Calculated properties

Cp adsorbed on Al/Ni-terminated NiAl(110) precovered with 6.4 Al(CH3) per nm², surface cell area 0.94 nm² by rev-vdW-DF2 => sum of net atomic Bader charges over the adsorbate -0.15 e, adsorption-induced work function change 0.78 eV, maximum harmonic vibrational wavenumber of the adsorbate 3144 cm^-1
dissociative electron attachment to gas-phase GeF4(py) yielding F⁻ and GeF3(py), py: pyridine by r²SCAN-D4//ωB97X-D3(BJ) (remark: not checked against measurements) => thermochemical threshold at 0 K 2.02 eV
the aqueous conversion of [Ce(C2O4)(H2O)6]²⁺ (square antiprismatic, singlet, ligand bound by 2 carboxyl O) to [Ce(C2HO4)(OH)(H2O)6]²⁺ (tricapped trigonal prismatic, singlet, ligand bound by 2 carboxyl O, protonated at carboxyl O), balanced by liquid water; ligand, in any protonation state: oxalate by PBE0-D3(BJ)/SMD//B3LYP-D4 with no outer waters (remark: not checked against measurements) => change in standard Gibbs free energy at 25 °C 28.0 kJ/mol
melt-quenched amorphous InGaZnO4 (quench rate 3 K/ps), Ga atom (bonded to 4 O; 2.73 Å from the defect) at interstitial H (charge -1; as H on metal; nearest metals Zn at 1.8 Å, In at 2.0 Å, In at 2.4 Å, Ga at 2.7 Å and Ga at 2.7 Å) by HSE06 on r²SCAN geometries (remark: such values missed their lab check; a learned potential made the glass; usually not the lowest form at this charge) => quadrupole interaction constant C_Q of the ⁷¹Ga nucleus 10.6 MHz
NF3 adsorbed on bare monoclinic HfO2(-111), coverage 0.76 per nm², reacted: split into NO (with O from the surface, unbound) and 3 × F (on Hf), 3 F-N bonds opened by ωB97M-V//r²SCAN+rVV10 (remark: not checked against measurements; other products may be lower) => reactive adsorption energy relative to the gas-phase molecule (negative = exothermic) -6.13 eV
2H-MoSe2 (space group P63/mmc) doped with 2.0×10²¹ cm⁻³ vanadium occupying 12.5% of the molybdenum sites, layered bulk, periodic dopants (q = 0), undoped r2SCAN+rVV10 cell, w/o SOC by r²SCAN on r²SCAN+rVV10 geometries (remark: the same calculation in HSE06 missed its lab check; the sampled k-points may miss some valleys) => m*_opt (holes) 1.10 mₑ, bare plasma frequency ω_p 1.59 eV
cubic Y2O3, nitrogen-for-oxygen substitution, charge +3, spin 1, about C1 symmetry, nucleus: O with 4 Y at 2.28 to 2.31 Å, 2.88 Å from the atom with the most spin by r²SCAN on HSE06 geometries (remark: this charge is never the stable one) => ¹⁷O quadrupole coupling constant 1.15 MHz, net unpaired spin inside the atomic Voronoi polyhedron 0.038 electrons
Cu/TiN/Cu trilayer of fcc Cu(111) and rock-salt TiN(001), the TiN being 6 atomic planes thick, stacking sequence from the bottom, 5:3:5 surface-cell match, coherency strain at most 2.3%, relative azimuthal rotation of close-packed rows between neighbours 14° then 14°, untwinned leads of identical orientation by PBEsol + Landauer transport (remark: the same calculation in r2SCAN missed its lab check on sharp joins of pure metals; an idealized interface) => areal resistance 2.34 fΩ m², average electron reflection coefficient 72.3 %, G/A (Landauer) 0.3090 ×10¹⁵ S/m²
Ga vacancy close to the interface between an amorphous HfO2 layer and the amorphous InGa3Zn2O8 beneath it, d_int = 3.0 Å (in a-InGa3Zn2O8, from interface #1) by TASK (remark: one site in one model; a metastable level in HSE06; includes a wider rearrangement of the stack; the same calculation in HSE06 missed its lab check) => (-1/-3) charge transition level above the VBM of amorphous InGa3Zn2O8 1.04 eV
m-phase HfO2(001) on an amorphous SiO2 layer, Si atom (bonded to 4 O at 1.62 to 1.65 Å; 4.6 Å from the defect's centre; 0.6 Å into the amorphous SiO2 from the interface) at interstitial H (charge +1; 1.5 Å into the amorphous SiO2 from the interface) in a stack by HSE06 ΔSCF (remark: atoms' shifts narrowly missed their lab check; one small model of the interface; the frozen core made Si's shifts 12% too large in test molecules) => Si 2p binding energy shift with respect to the same atom without the defect 0.24 eV
wurtzite GaN (space group P63mc), defect pair of a hydrogen interstitial defect and a hydrogen interstitial defect, defect charge 0, point group C3v by PBEsol at r²SCAN's lattice => hydrogen–hydrogen bond distance in the defect centre 0.756 Å
Mo5Ge3C (space group P63/mcm), r2SCAN structure by LAK => Fermi velocity averaged over the Fermi surface 3.41 ×10⁵ m/s